{"formula": "CH3Cl adsorbed on Al/Cu-terminated θ-CuAl2(101)", "xc": "rev-vdW-DF2", "remark": "this method missed its lab check on binding energies", "ΔG_ads (harmonic approximation, 200 °C, 10 Pa) [eV]": 0.73, "ΔG_ads (harmonic approximation, 300 °C, 10 Pa) [eV]": 0.93, "ΔG_ads (harmonic approximation, 400 °C, 10 Pa) [eV]": 1.12}
{"formula": "cyclo[CH2CH2CH2CHCH] adsorbed on Al-terminated Ni2Al3(10-11)", "xc": "rev-vdW-DF2", "remark": "this method missed its lab check on binding energies", "ΔG_ads (harmonic approximation, 200 °C, 10 Pa) [eV]": -0.32, "ΔG_ads (harmonic approximation, 300 °C, 10 Pa) [eV]": -0.04, "ΔG_ads (harmonic approximation, 400 °C, 10 Pa) [eV]": 0.23}
{"formula": "Al(EtCp) adsorbed on Al-terminated NiAl(100)", "xc": "RPBE//rev-vdW-DF2", "remark": "the same calculation in rev-vdW-DF2 missed its lab check on binding energies; an adsorbate's ring lies on the surface, and has nearly left its metal", "ΔG_ads (harmonic approximation, 200 °C, 10 Pa) [eV]": 0.33, "ΔG_ads (harmonic approximation, 300 °C, 10 Pa) [eV]": 0.65, "ΔG_ads (harmonic approximation, 400 °C, 10 Pa) [eV]": 0.96}
{"formula": "SiI2 adsorbate on a Mo/Si-terminated (110) slab of tetragonal MoSi2", "xc": "RPBE//rev-vdW-DF2", "remark": "the same calculation in rev-vdW-DF2 missed its lab check on binding energies; some starts fell apart, so it may be short-lived", "ΔG_ads (harmonic approximation, 200 °C, 10 Pa) [eV]": -0.74, "ΔG_ads (harmonic approximation, 300 °C, 10 Pa) [eV]": -0.48, "ΔG_ads (harmonic approximation, 400 °C, 10 Pa) [eV]": -0.21}
{"formula": "Al(CH3)F2* on Pt(111)", "xc": "r2SCAN+rVV10//rev-vdW-DF2", "remark": "the same calculation in rev-vdW-DF2 missed its lab check on binding energies; a bond is so stretched that an adsorbate may be little more than its pieces", "ΔG_ads (harmonic approximation, 200 °C, 10 Pa) [eV]": -0.89, "ΔG_ads (harmonic approximation, 300 °C, 10 Pa) [eV]": -0.63, "ΔG_ads (harmonic approximation, 400 °C, 10 Pa) [eV]": -0.38}
{"formula": "Rh(CH2CHCHCH2)Cp adsorbed on Rh(100)", "xc": "RPBE//rev-vdW-DF2", "remark": "the same calculation in rev-vdW-DF2 missed its lab check on binding energies; an adsorbate's ring lies on the surface, and has nearly left its metal", "ΔG_ads (harmonic approximation, 200 °C, 10 Pa) [eV]": 0.01, "ΔG_ads (harmonic approximation, 300 °C, 10 Pa) [eV]": 0.30, "ΔG_ads (harmonic approximation, 400 °C, 10 Pa) [eV]": 0.59}
{"formula": "F* on Hf/N-terminated HfN(100)", "xc": "RPBE//rev-vdW-DF2", "remark": "the same calculation in rev-vdW-DF2 missed its lab check on binding energies", "ΔG_ads (harmonic approximation, 200 °C, 10 Pa) [eV]": -4.98, "ΔG_ads (harmonic approximation, 300 °C, 10 Pa) [eV]": -4.77, "ΔG_ads (harmonic approximation, 400 °C, 10 Pa) [eV]": -4.57}
{"formula": "CH3CHCH2* on Ir(100)", "xc": "RPBE//rev-vdW-DF2", "remark": "the same calculation in rev-vdW-DF2 missed its lab check on binding energies", "ΔG_ads (harmonic approximation, 200 °C, 10 Pa) [eV]": 0.61, "ΔG_ads (harmonic approximation, 300 °C, 10 Pa) [eV]": 0.88, "ΔG_ads (harmonic approximation, 400 °C, 10 Pa) [eV]": 1.14}
{"formula": "Al/Ru-terminated RuAl(110) with adsorbed Al(CH3)F2", "xc": "RPBE//rev-vdW-DF2", "remark": "the same calculation in rev-vdW-DF2 missed its lab check on binding energies", "ΔG_ads (harmonic approximation, 200 °C, 10 Pa) [eV]": 0.53, "ΔG_ads (harmonic approximation, 300 °C, 10 Pa) [eV]": 0.80, "ΔG_ads (harmonic approximation, 400 °C, 10 Pa) [eV]": 1.07}